Calculated properties

[r²SCAN] tetragonal PtScTaO6 in P42nm (remark: signs depend on the cell's orientation): piezoelectric coefficient d15 = -4.1 pC/N, piezoelectric coefficient d31 = -1.7 pC/N, piezoelectric coefficient d33 = 1.5 pC/N
[r²SCAN] rhombohedral Ga3VO7 in R3m (remark: signs depend on the cell's orientation): piezoelectric coefficient d15 = 4.2 pC/N, piezoelectric coefficient d22 = 3.4 pC/N, piezoelectric coefficient d31 = 1.2 pC/N, piezoelectric coefficient d33 = -0.9 pC/N
[r²SCAN] stillwellite-type strontium borophosphate (remark: signs depend on the cell's orientation): piezoelectric coefficient d11 = 1.9 pC/N, piezoelectric coefficient d14 = -1.9 pC/N
[r²SCAN+rVV10 and r²SCAN] trigonal YCuTe2 in P3m1 (remark: signs depend on the cell's orientation): piezoelectric coefficient d15 = -8.0 pC/N, piezoelectric coefficient d22 = 0.3 pC/N, piezoelectric coefficient d31 = 0.0 pC/N, piezoelectric coefficient d33 = -2.8 pC/N
[r²SCAN] orthorhombic Y3NbO7 in C2221 (remark: signs depend on the cell's orientation): piezoelectric coefficient d14 = -1.0 pC/N, piezoelectric coefficient d25 = 0.7 pC/N, piezoelectric coefficient d36 = -9.1 pC/N
[r²SCAN+U and HSE06] orthorhombic CaV4O10 in Pmm2 (remark: signs depend on the cell's orientation): piezoelectric coefficient d15 = 1.7 pC/N, piezoelectric coefficient d24 = -7.7 pC/N, piezoelectric coefficient d31 = 0.6 pC/N, piezoelectric coefficient d32 = -1.1 pC/N, piezoelectric coefficient d33 = 3.0 pC/N
[r²SCAN] trigonal barium tetragermanate in P321 (remark: signs depend on the cell's orientation): piezoelectric coefficient d11 = -1.3 pC/N, piezoelectric coefficient d14 = 0.9 pC/N
[r²SCAN+rVV10 and r²SCAN] rhombohedral Sb2Se2S in R3m (remark: signs depend on the cell's orientation): piezoelectric coefficient d15 = -45.6 pC/N, piezoelectric coefficient d22 = 33.9 pC/N, piezoelectric coefficient d31 = 0.5 pC/N, piezoelectric coefficient d33 = -8.8 pC/N
[r²SCAN] Ga3O3(PO4) in R3m (remark: signs depend on the cell's orientation): piezoelectric coefficient d15 = 7.1 pC/N, piezoelectric coefficient d22 = 4.3 pC/N, piezoelectric coefficient d31 = 1.1 pC/N, piezoelectric coefficient d33 = 0.1 pC/N
[r²SCAN] orthorhombic Zn2InTaN4 in Pmn21 (remark: signs depend on the cell's orientation): piezoelectric coefficient d15 = -3.0 pC/N, piezoelectric coefficient d24 = -5.4 pC/N, piezoelectric coefficient d31 = -2.5 pC/N, piezoelectric coefficient d32 = -2.6 pC/N, piezoelectric coefficient d33 = 5.6 pC/N
[r²SCAN+U and HSE06] tetragonal AlCrMoO6 in P42nm (remark: signs depend on the cell's orientation): piezoelectric coefficient d15 = -4.7 pC/N, piezoelectric coefficient d31 = -0.6 pC/N, piezoelectric coefficient d33 = 0.0 pC/N
[r²SCAN] wurtzite gallium arsenide in P63mc (remark: signs depend on the cell's orientation): piezoelectric coefficient d15 = 1.8 pC/N, piezoelectric coefficient d31 = 0.8 pC/N, piezoelectric coefficient d33 = -2.2 pC/N